Computed values

## Na3Te6UY2 (No. 12)
HSE06 results
computed smallest direct band-gap energy Eg,dir: 1.35 eV

## C18H14N2O5 (No. 36)
r2SCAN+rVV10 results
ΔHf: -0.2 eV/atom

## Br4K3Tl (No. 139)
r2SCAN+rVV10 results
minimum K–Br interatomic distance: 3.24 Å
minimum Tl–Br interatomic distance: 3.28 Å

## As2Se2S (P-1)
r2SCAN+rVV10 results
second-order elastic constant C11: 127 GPa
second-order elastic constant C12: 14.0 GPa
second-order elastic constant C13: 8.6 GPa
second-order elastic constant C22: 30.9 GPa
second-order elastic constant C23: 6.8 GPa
second-order elastic constant C33: 18.7 GPa

## Ag2Ba2HfSe5 (No. 12)
r2SCAN+rVV10 results
ΔHf: -1.5 eV/atom

## Cs3Pu3SbSe8 (No. 166)
r2SCAN+rVV10 results
computed energy gap: 0.0 eV

## K8Sb4Sn (No. 227)
r2SCAN+rVV10 results
electron effective mass: 0.22 mₑ

## Er5NiPb3 (No. 193)
r²SCAN results
minimum Er–Ni interatomic distance: 2.70 Å
minimum Er–Pb interatomic distance: 3.14 Å

## HfSn4V (No. 140)
r²SCAN results
atomic volume: 23 Å³ per atom

## Cl8In6Pb (No. 148)
r2SCAN+rVV10 results
average Bader volume per Pb atom: 22.8 Å^3
average Bader volume per In atom: 32.2 Å^3
average Bader volume per Cl atom: 31.2 Å^3

## As2Sb3SeY6 (No. 12)
r2SCAN+rVV10 results
second-order elastic constant C44: 75.1 GPa
second-order elastic constant C55: 41.0 GPa
second-order elastic constant C66: 39.0 GPa
second-order elastic constant C15: 16.1 GPa
second-order elastic constant C25: -9.8 GPa
second-order elastic constant C35: -8.3 GPa

## Li2Ag3PuO6 (C2/m)
r²SCAN results
Pugh's ratio B/G: 3.20
P-wave velocity VP: 3.87 km/s
S-wave velocity VS: 1.82 km/s
average sound velocity: 2.04 km/s
Debye temperature: 260 K
κL,min: 0.76 W/(m·K)

## Ba3CaSr12 (No. 123)
r²SCAN results
computed energy gap: 0.0 eV

## B2Ba2O6V (No. 12)
r2SCAN+U results
second-order elastic constant C44: 8.5 GPa
second-order elastic constant C55: 31.7 GPa
second-order elastic constant C66: 58.0 GPa
second-order elastic constant C15: 25.5 GPa
second-order elastic constant C25: -4.1 GPa
second-order elastic constant C35: 1.7 GPa

## Ba3O7Ru (No. 127)
r²SCAN results
real part ε1 of the complex permittivity for 633 nm light: 2.2
imaginary part of the dielectric function at 633 nm: 5.9

## CoCu6F12 (No. 2)
HSE06 results
computed Eg (one spin channel): 4.24 eV

## Cu2NiO6Ta (No. 1)
r2SCAN+U results
E_hull: 108 meV/atom
mass density: 7.36 g/cm^3
heat of formation with spin-orbit effects included: -1.598 eV/atom

## Au4LaScZn2 (No. 166)
r²SCAN results
N(EF) including spin-orbit coupling: 0.60 per eV per atom

## CaIrLaNi (No. 38)
r²SCAN results
second-order elastic constant C11: 98.1 GPa
second-order elastic constant C12: 30.1 GPa
second-order elastic constant C13: 42.9 GPa
second-order elastic constant C22: 85.5 GPa
second-order elastic constant C23: 42.0 GPa
second-order elastic constant C33: 76.8 GPa

## AuRhScZn (No. 119)
r²SCAN results
average Bader charge of Sc: 1.62 e
average Bader charge of Rh: -0.80 e
average Bader charge of Au: -1.04 e
average Bader charge of Zn: 0.22 e

## AsLa6S2Te3 (No. 12)
r2SCAN+rVV10 results
spectral width of the hyperbolic regime: 0.22 eV
average interband ε₂ between 800 and 2500 nm: 23

## Al4Pd2Y5 (No. 55)
r²SCAN results
interband contribution to ε2 at 3 eV: 14
interband contribution to ε2 at 5 eV: 6.9

## Rb3Te6U2Y (No. 12)
r2SCAN+rVV10 results
Te 5s electron count per atom (filled states): 1.7
centroid of the occupied Te 5s PDOS (E_VBM = 0): -11.12 eV
Te 5p electron count per atom (filled states): 4.7
centroid of the occupied Te 5p PDOS (E_VBM = 0): -2.77 eV

## In5Pd2Y4 (No. 10)
r²SCAN results
volume-specific absorption cross-section σ_abs/V of a small sphere in H₂O (400–700 nm): 20 μm²/μm³
volume-specific absorption cross-section σ_abs/V of a small sphere in H₂O (700–1350 nm): 5.5 μm²/μm³